First-principles data

compound; system; theory; remark; result
gaseous Zr(OMe)4(CO); name: carbonyltetramethoxozirconium; r2SCAN-D4//ωB97X-D3(BJ); not checked against measurements; "vertical ionization potential 8.49 eV; adiabatic IP 8.26 eV; EA (adiabatic) 0.71 eV; first VDE of the corresponding monoanion 1.69 eV"
gaseous FeBr2(CO)2; name: dibromodicarbonyliron; ωB97M-V//ωB97X-D3(BJ); not checked against measurements; "vertical ionization potential 9.23 eV; vertical EA 1.99 eV; EA (adiabatic) 2.55 eV; first VDE of the corresponding monoanion 3.17 eV"
gaseous IrBr4; name: iridium tetrabromide; ωB97M-V//ωB97X-D3(BJ); "not checked against measurements; a ground state's spin is unsure; spin-contaminated"; "vertical ionization potential 9.19 eV; vertical EA 3.50 eV"
gaseous GeFBr; name: bromofluorogermylene; B2GP-PLYP-D3(BJ)//ωB97X-D3(BJ); -; vertical ionization potential 10.52 eV
gaseous GaH3(PH3); name: trihydrido(phosphine)gallium; CCSD(T)//ωB97X-D3(BJ); not checked against measurements; "vertical ionization potential 10.28 eV; adiabatic IP (cation fragments into a weakly bound complex) 8.22 eV; adiabatic electron affinity including structural rearrangement of the anion 0.05 eV; vertical detachment energy (VDE) of the structurally rearranged anion 2.24 eV"
gaseous AsFCl; name: chlorofluoroarsenic; r2SCAN-D4//ωB97X-D3(BJ); not checked against measurements; "vertical ionization potential 8.98 eV; adiabatic IP 8.87 eV; vertical EA 1.10 eV; EA (adiabatic) 1.33 eV; first VDE of the corresponding monoanion 1.48 eV"
gaseous PbMe4; name: tetramethyllead; B2GP-PLYP-D3(BJ)//ωB97X-D3(BJ); not checked against measurements; "vertical ionization potential 8.97 eV; adiabatic IP 8.05 eV"
gaseous Rh(PH3); name: (phosphine)rhodium; B2GP-PLYP-D3(BJ)//ωB97X-D3(BJ); not checked against measurements; "vertical ionization potential 7.15 eV; adiabatic IP 6.97 eV; vertical EA 0.26 eV"
gaseous InH(NEtMe); name: (ethylmethylamido)hydridoindium; CCSD(T)//ωB97X-D3(BJ); not checked against measurements; "vertical ionization potential 7.39 eV; adiabatic IP 6.24 eV; vertical EA 1.13 eV; EA (adiabatic) 1.69 eV; first VDE of the corresponding monoanion 1.98 eV"
gaseous SiHBrI; name: bromoiodosilyl radical; PBE0-D3(BJ)//ωB97X-D3(BJ); not checked against measurements; "vertical ionization potential 8.43 eV; vertical EA 1.69 eV; EA (adiabatic) 2.56 eV; first VDE of the corresponding monoanion 3.14 eV"
gaseous HfF2(NH3); name: amminedifluorohafnium; B2GP-PLYP-D3(BJ)//ωB97X-D3(BJ); "not checked against measurements; the spin-orbit correction may lower a closed shell slightly too much"; "vertical ionization potential 6.34 eV; adiabatic IP 5.96 eV; vertical EA 0.16 eV; EA_ad (anion is a loosely bound fragment complex) 0.13 eV"
gaseous AsH2(NHtBu); name: (tert-butylamino)arsine; B2GP-PLYP-D3(BJ)//ωB97X-D3(BJ); not checked against measurements; vertical ionization potential 8.72 eV
gaseous W(OH)2; name: dihydroxotungsten; r2SCAN-D4//ωB97X-D3(BJ); "not checked against measurements; a ground state's spin is unsure"; "vertical ionization potential 6.63 eV; adiabatic IP 6.60 eV; EA (adiabatic) 0.53 eV"
gaseous BMe(NH2)2; name: diamino(methyl)borane; PBE0-D3(BJ)//ωB97X-D3(BJ); -; vertical ionization potential 9.01 eV
gaseous ZnMe(CH2Ph); name: (benzyl)(methyl)zinc; B2GP-PLYP-D3(BJ)//ωB97X-D3(BJ); -; vertical ionization potential 7.97 eV
gaseous SnHBr3; name: tribromohydridotin; CCSD(T)//ωB97X-D3(BJ); not checked against measurements; "vertical ionization potential 10.85 eV; adiabatic IP 10.20 eV; vertical EA 0.72 eV; EA (adiabatic) 1.99 eV; first VDE of the corresponding monoanion 3.07 eV"
gaseous ZnMe(SH); name: methyl(sulfanyl)zinc; ωB97M-V//ωB97X-D3(BJ); not checked against measurements; "vertical ionization potential 9.49 eV; adiabatic IP 9.33 eV; EA (adiabatic) 0.01 eV; first VDE of the corresponding monoanion 0.90 eV"
gaseous Al(GeH3)Cl2; name: dichloro(germyl)aluminium; CCSD(T)//ωB97X-D3(BJ); not checked against measurements; "vertical ionization potential 10.43 eV; adiabatic IP 9.46 eV; vertical EA 0.19 eV; EA (adiabatic) 1.26 eV; first VDE of the corresponding monoanion 2.28 eV"
gaseous GeCl2(OEt); name: dichloro(ethoxo)germanium; ωB97M-V//ωB97X-D3(BJ); not checked against measurements; "vertical ionization potential 9.06 eV; adiabatic IP 7.91 eV; vertical EA 2.42 eV; EA (adiabatic) 3.57 eV; first VDE of the corresponding monoanion 4.34 eV"
gaseous AlCl(NMe2)2; name: chlorobis(dimethylamido)aluminium; ωB97M-V//ωB97X-D3(BJ); -; vertical ionization potential 8.27 eV
gaseous La(SMe)3; name: tris(methanethiolato)lanthanum; B2GP-PLYP-D3(BJ)//ωB97X-D3(BJ); not checked against measurements; "vertical ionization potential 8.57 eV; adiabatic IP 7.62 eV; vertical EA 0.87 eV; EA (adiabatic) 0.96 eV; first VDE of the corresponding monoanion 1.01 eV"
gaseous Sn(OtBu)3; name: tris(tert-butoxo)tin; ωB97M-V//ωB97X-D3(BJ); not checked against measurements; "vertical ionization potential 7.91 eV; adiabatic IP 6.87 eV; vertical EA 2.15 eV; EA (adiabatic) 3.01 eV; first VDE of the corresponding monoanion 3.49 eV"
gaseous BMe2(NEtMe); name: (ethylmethylamino)dimethylborane; PBE0-D3(BJ)//ωB97X-D3(BJ); -; vertical ionization potential 8.66 eV
gaseous SiFBr3; name: tribromofluorosilane; CCSD(T)//ωB97X-D3(BJ); -; "vertical ionization potential 11.04 eV; adiabatic IP 10.68 eV"
gaseous MgH(vinyl); name: hydrido(vinyl)magnesium; PBE0-D3(BJ)//ωB97X-D3(BJ); not checked against measurements; "vertical ionization potential 8.98 eV; adiabatic IP 8.43 eV; EA (adiabatic) 0.30 eV; first VDE of the corresponding monoanion 0.78 eV"
gaseous SbS; name: antimony monosulfide; B2GP-PLYP-D3(BJ)//ωB97X-D3(BJ); not checked against measurements; "vertical ionization potential 7.56 eV; adiabatic IP 7.61 eV; vertical EA 1.52 eV; EA (adiabatic) 1.70 eV"
gaseous BH2Ph; name: phenylborane; PBE0-D3(BJ)//ωB97X-D3(BJ); not checked against measurements; "vertical ionization potential 9.39 eV; adiabatic IP 9.06 eV; vertical EA 0.46 eV; EA (adiabatic) 0.60 eV; first VDE of the corresponding monoanion 0.62 eV"
gaseous SnH2Cl2; name: dichlorodihydridotin; ωB97M-V//ωB97X-D3(BJ); not checked against measurements; "vertical ionization potential 11.38 eV; adiabatic IP 10.67 eV; EA (adiabatic) 1.39 eV; first VDE of the corresponding monoanion 3.11 eV"
gaseous CF3CN; name: trifluoroacetonitrile; B2GP-PLYP-D3(BJ)//ωB97X-D3(BJ); -; "vertical ionization potential 14.29 eV; adiabatic IP 13.78 eV; EA (adiabatic) 0.00 eV"
gaseous RuCp(allyl)(CO); name: (allyl)(carbonyl)(cyclopentadienyl)ruthenium; PBE0-D3(BJ)//ωB97X-D3(BJ); not checked against measurements; "vertical ionization potential 7.65 eV; adiabatic IP 7.15 eV"
gaseous OsF4; name: osmium tetrafluoride; PBE0-D3(BJ)//ωB97X-D3(BJ); "not checked against measurements; a ground state's spin is unsure"; "vertical ionization potential 11.55 eV; adiabatic IP 11.13 eV; vertical EA 3.74 eV; EA (adiabatic) 3.81 eV"
gaseous SO(OH)2; name: sulfurous acid; ωB97M-V//ωB97X-D3(BJ); -; "vertical ionization potential 11.07 eV; adiabatic IP 10.33 eV"